Calculated properties

formula	space group	system	method	remark	result	experimental value
SnZnO₃	R3c	-	HSE06@PBE	-	theoretical band gap Eg 2.73 eV	band gap 3.4 eV
Ge₂SeTe	R-3m	-	PET-OMat-S (machine-learned potential)	-	average volume per atom 24.9 Å³ per atom	-
Al₂V₃Ti₃C₄	P3m1	-	GGA-PBE	doubtful: it includes the strain energy of another functional's geometry	E_f -0.69 eV atom⁻¹	-
MoWCa₂O₈	C2	(010) plane strained biaxially by -0.5%	GGA-PBE	-	theoretical Eg^dir 3.281 eV	-